Calculations on Fd-3m SrPd2(100) on Pnma CaZrO3(010), fit 2 with r²SCAN+rVV10 yield a shortest nearest-neighbor distance across the interface of 2.13 Å and an interfacial dipole shift of 0.328 eV.

Calculations on Ba₂Nb₅O₉(001) (P4/mmm) on MgO(100) (Fm3̄m) with r²SCAN+rVV10 yield a shortest nearest-neighbor distance across the interface of 2.16 Å and an interfacial dipole shift of 0.190 eV.